Calculated properties

1. RbAl7O2N6 (Pnma, #62): r2SCAN+rVV10 volume 11.4 A^3/atom
2. Hf2N2Po (P21/c, #14): HSE06 theoretical bandgap 0.78 eV
3. Zr7Nb2N9 (Fm-3m), neutral N vacancy, N-rich: r²SCAN formation enthalpy 0.49 eV
4. TlCu7Al6O14 (R-3): r²SCAN ΔH_f -2.00 eV atom⁻¹
5. Cd4Zn12S15 (I-43m, #217), neutral Cd vacancy (VCd): r2SCAN+rVV10 M_tot(with vacancy) − M_tot(pristine) 0.00 μ_B
6. CdCl2 (Pnnm, #58): r2SCAN+rVV10 magnetization M 0.00 μ_B/atom
7. CrO(PO4) (P4/n, #85): SCAN (remark: the magnetic order is undecided) largest site-resolved magnetic moment 0.79 μ_B, μ_0M_s 0.15 T, FM stabilisation energy against the most favourable competing order 0.0 meV per magnetic atom
8. LaY10Ta4TcO28 (P2): r²SCAN density 6.50 g/cm^3, cohesive energy per atom 7.24 eV atom⁻¹
9. Lu6Y4Te15 (R-3c, #167): r2SCAN+D4 ΔH_f -1.57 eV atom⁻¹
10. TiTaAuN (R-3m): r²SCAN bulk elastic modulus 209 GPa
11. (001)-oriented Ti3TaRu3Cu2 surface (I4mm, #107): the study of adsorption in HSE06 (starting from r2SCAN's structures) ΔE_H* (HSE06) -1.06 eV, energy of adsorption of CO from the Heyd–Scuseria–Ernzerhof (HSE06) functional -4.59 eV, difference in adsorption energy (H minus CO) at the HSE06 level 3.53 eV
12. (112)-oriented Hf3Ge surface (I-4, #82): r²SCAN surface energy γ 2.04 J m⁻²
13. (100)-oriented ordered Ga0.5Al0.5N surface (P-4m2, #115): r²SCAN surface energy γ 2.25 J m⁻²
14. Mn2O3(SeO4) (P-3, #147): r2SCAN+U+rVV10 ΔH_f -1.16 eV atom⁻¹
15. (001)-oriented PdAu2O4 surface (Fddd, #70): r²SCAN work function Φ 6.03 eV
16. ordered NiGe0.5Si0.5 (P21/m, #11): r²SCAN (remark: −1.04 eV on another face) r²SCAN adsorption energy of Cl -1.55 eV